Fe7Mn in I4/mmm, (211) slab; r2SCAN; surface energy 2.36 J/m2
SeTe3 in C2/m, (111) slab; r²SCAN+rVV10; surface energy 0.24 J/m2
NbNi2Se3 in P21/m, (10-1) slab, spin polarisation off; r2SCAN; surface energy 0.06 J/m2
Sr2P2Se6 in P21/c, (100) surface; r2SCAN; surface energy 0.24 J/m2